Simulation summary

GGA-PBEsol predicts that As diffusion along the Σ11 [1-10] symmetric tilt boundary with a (113) boundary plane in fcc Ir (remark: the same calculation in r2SCAN missed its lab check) has an E(substitutional As) − E(most stable As state there) of 0.00 eV and an energy of the As_Ir–V_Ir pair relative to the most stable As state there of 0.98 eV.